Computed values

HSE06+D3(BJ) gives C4H5BrClN3 (P-1, No. 2) (P = 1 GPa) a calculated band gap of 3.34 eV.

HSE06 predicts that Rh2Sr2GeSi (P4mm, No. 99) ((001) plane strained biaxially by -2%) has a calculated band gap of 0.00 eV.

MS0 predicts that Y2Ni6AlTl3 (C2/m) has a calculated band gap of 0.00 eV.

r²SCANh predicts that LiH3O2 (C2/m) has a calculated band gap of 6.50 eV.